Simulation summary

Crystal & Symmetry & System & Theory & Result & experiment \\
\hline
tetragonal MgF$_{2}$ (magnesium difluoride) & No. 136 & fixed MnF$_{2}$ cell & PBEsol & elastic tensor component C$_{33}$ 110.1 GPa; elastic tensor component C$_{44}$ 36.71 GPa; Poisson's ratio (Voigt–Reuss–Hill average) 0.171; isotropic aggregate V$_{P}$ 5.773 km/s; v$_{t}$ (polycrystal) 3.637 km/s; θ$_{D}$ from the mean sound velocity 506.2 K & unstrained MgF2 (rutile, P42/mnm): longitudinal speed of sound = 7.4 km/s (polycrystal), transverse speed of sound = 4.164 km/s (polycrystal, 298 K, ultrasonic pulse), Debye temperature = 602 K (from elastic constants); unstrained MgF2 (tetragonal, P42/mnm): Poisson's ratio = 0.271 \\
α-anhydrous magnesium chloride & No. 166 & - & LDA & elastic tensor component C$_{33}$ 25.30 GPa; elastic tensor component C$_{44}$ 5.66 GPa; Poisson's ratio (Voigt–Reuss–Hill average) 0.266 & - \\